We ran HSE06 hybrid DFT on interstitial O in amorphous In-Ga-O with an In/Ga atomic ratio of 1/5 (site relaxing to a peroxide at q = 0, first O: d(O–Ga) = 1.97, 2.01 Å, second O: d(O–Ga) = 1.95 Å, d(O–In) = 2.23 Å) (remark: a learned potential made the glass; not checked against measurements, and a related check on crystals missed; a single hole may be bound too weakly; one site in one model) and found that its E_CBM - E(0/1-) is 0.53 eV, its E_CBM - E(1-/2-) is 1.61 eV, its E(0/1-) - E_VBM is 2.66 eV and its E(1-/2-) - E_VBM is 1.59 eV. When PtO(acac) adsorbed on Pt(111) (acac: acetylacetonate) is calculated with RPBE//rev-vdW-DF2 (remark: the same calculation in rev-vdW-DF2 missed its lab check), the formation energy w.r.t. Pt(s) + CH₄(g) + H₂O(g) + H₂(g) is 9.11 eV. When an O atom (bonded to 3 In and 1 Zn; 3.83 Å from the defect) at interstitial H (charge -1; as H on metal; nearest metals In at 1.7 Å, In at 2.1 Å, In at 3.1 Å, Ga at 3.2 Å and Ga at 3.4 Å) in amorphous In-Ga-Zn oxide (In:Ga:Zn = 4:1:1) is calculated with r2SCAN meta-GGA (remark: such values missed their lab check; a learned potential made the glass; usually not the lowest form at this charge), the oxygen-17 quadrupolar coupling C_Q is 5.05 MHz and the quadrupolar asymmetry parameter ηQ is 0.39. We ran scalar-relativistic Hartree-Fock on an isolated system of one neutral potassium atom and one neutral hafnium atom (b = 0 trajectory on the lowest electronic state found, as a function of relative translational energy) (remark: not checked against measurements) and found that its r_min(E = 300 eV) is 0.841 Å, its r_min(E = 1000 eV) is 0.599 Å and its r_min(E = 3000 eV) is 0.4263 Å. We ran LAK on r²SCAN geometries on an O atom (bonded to 2 Ga and 1 Zn; 3.36 Å from the defect) at interstitial H (charge -1; as H on metal; nearest metals Zn at 1.8 Å, In at 2.0 Å, Zn at 2.1 Å, Ga at 3.1 Å and Ga at 3.4 Å) in InGaZnO₄ quenched into the amorphous state at 3 K ps⁻¹ (remark: such values missed their lab check; a learned potential made the glass; usually not the lowest form at this charge; includes a lasting rearrangement of the glass) and found that its oxygen-17 quadrupolar coupling C_Q is 4.42 MHz. When the reaction CH2NH2* → CHNH2* + H* on W(110) is calculated with r²SCAN+rVV10//rev-vdW-DF2 (remark: the same calculation in rev-vdW-DF2 missed its lab check), the Ea from the adsorbed reactant is 0.56 eV. When interstitially incorporated Al in amorphous Sc₂O₃ (in the +3 charge state, mean over the most stable site of each cell) is calculated with r2SCAN meta-GGA (remark: this method missed its lab check; a learned potential made the glass), the nearest-neighbor distance of Al is 1.75 Å. When a free-standing (111) film of 5 cation layers cut from polar orthorhombic (Pca21) Hf0.5Zr0.5O2 (polar axis c, Hf and Zr in alternate planes, with 2 × (O replaced by 2 F) on each face per 45 Å² cell) is calculated with r²SCAN+rVV10 (remark: not checked against measurements), the ⟨dM–O⟩ for μ_4-O at the positive polar surface is 2.21 Å and the mean Bader partial charge on oxygen atoms bridging 4 cations at the face toward which the polarization points is -1.34 e. When gaseous TaF4(OtBu) (name: (tert-butoxo)tetrafluorotantalum) is calculated with binary-encounter-Bethe (BEB) theory on Hartree-Fock orbitals with an ωB97M-V threshold (remark: not checked against measurements; Hartree-Fock's electronic state may differ from DFT's), the electron-impact TICS at 12 eV is 0.0577 Å², the electron-impact TICS at 15 eV is 0.557 Å², the electron-impact TICS at 20 eV is 3.06 Å², the electron-impact TICS at 30 eV is 8.80 Å², the electron-impact TICS at 50 eV is 14.7 Å² and the electron-impact TICS at 70 eV is 16.9 Å². We ran optB86b-vdW on r²SCAN geometries on Ag diffusion via vacancies in tetragonal Al1 N2 Ti1 [I4₁/amd, no. 141] (atomically ordered alloy, impurity substituting for nitrogen and paired with a vacant nitrogen site) (remark: the same calculation in r2SCAN missed its lab check; diffusion in real samples may be far faster) and found that its Ea for diffusion, equilibrium cv, vs. N₂ is 6.40 eV. We ran harmonic transition-state theory on rev-vdW-DF2 on the decomposition of adsorbed SiCl₂OCH(CH₂N(CH₃)₂)(CH₃) to adsorbed dmap and SiCl₂ on silicon-terminated NiSi₂(111) (dmap: 1-dimethylamino-2-propoxide) (remark: this method missed its lab check on barriers) and found that its log10(k1/s⁻¹), forward step, T = 200 °C is 6.2, its log10(k1/s⁻¹), forward step, T = 300 °C is 7.3, its log10(k1/s⁻¹), forward step, T = 400 °C is 8.1 and its log10 kb (s⁻¹ per site, unit coverages) at 300 °C is 8.9. When the nonpolar Pbcn phase of Hf₀.₅Zr₀.₅O₂ with 6.25% cation-site Gd and 3.12% anion-site F substitution (stress-free, Hf₁₅Zr₁₅Gd₂O₆₂F₂ SQS supercell, one configuration) is calculated with r²SCAN+rVV10, the O effective coordination number is 2.9, the average first-shell bond length of O is 2.090 Å, the F effective coordination number is 2.8 and the average first-shell bond length of F is 2.252 Å. When the reaction O-H* + Mo(NtBu)2(NMe2)2 → O-Mo(NtBu)2(NMe2)* + HNMe2 (Mo(NtBu)2(NMe2)2 = bis(tert-butylimido)bis(dimethylamido)molybdenum) at a full inhibitor layer of aniline (bound by aniline + OH* → C6H6N* + H2O; 4.5 per nm²) on a-Al₂O₃ slab with 7.2 surface OH per nm² (slab cell with a surface area of 1.11 nm²) is calculated with rev-vdW-DF2//r²SCAN+rVV10 (remark: not checked against measurements; a surface atom is drawn up, over an unknown barrier; from a constrained structure, not a true saddle; one patch of a glass that a learned potential made; the slab has a lower form), the ΔETS (vs. separated reactants) is 10.16 eV and the transition-state energy difference between the inhibited and uninhibited surfaces (inhibited − uninhibited, each at its best site) is 11.05 eV. When a Ga DB (As_2O back-bonded) near Al₂O₃/In₀.₅Ga₀.₅As(001) with cation termination (0.5 Å into the In0.5Ga0.5As from interface 2, the lower cation-terminated (001) face of In0.5Ga0.5As against Al2O3, total charge 0, reaction: Ga• + H2O → Ga-OH + H) is calculated with RPBE (remark: one path at one site in one model; the released atom ends up bonded, not free; the products have a lower arrangement; not checked against measurements), the ΔEFS vs. DB⁰ + H₂O(g) is 1.09 eV. We ran PBE0-D3(BJ)/SMD//B3LYP-D4 on Ge-Ge scission by H2O(l) (Ge model cluster: GeH(GeH₃)(OH)-GeH₃) (3 additional explicit water molecules, pure water, direct pathway without an adduct) (remark: this method missed its lab check; ωB97M-V's barriers for Ge and SiGe are far above those from measured etch rates) and found that its maximum Gibbs energy rise from the reactants or any minimum to a later transition state at 25 °C is 141.6 kJ/mol and its log10 of the Eyring rate constant per bond (s⁻¹) in pure water at 25 °C is -12.0. When H₂O₂-mediated cleavage of the Ti–N bond in aqueous solution (O–O bond preserved, oxidised titanium nitride surface modelled as a Ti(OH)₃-NH₂ cluster) (pathway with the entering group first bound to the metal, at 1 M etchant with 3 more explicit waters) is calculated with ωB97M-V/SMD//B3LYP-D4 (remark: this method missed its lab check; includes the metal's uptake of water; the metal may hold too few waters), the Gibbs energy change ΔG for forming the prereaction complex from the separated reactants at 25 °C is -7.8 kJ/mol, the ΔG of TS1 for Ti-O bond formation at 25 °C with respect to the separate reactants is -0.2 kJ/mol, the ΔG for forming the first intermediate, with the bond unbroken and a new non-water ligand on the metal, from the separate reactants at 25 °C is -9.8 kJ/mol, the ΔG of TS2 vs. separated reactants (H transfer, 25 °C) is 39.6 kJ/mol, the G(INT2) − G(separated reactants) at 25 °C (bond intact, new non-aqua ligand on the metal) is -12.4 kJ/mol and the ΔG(TS3) vs. separated reactants (Ti–O formation, H transfer, 25 °C) is -12.2 kJ/mol.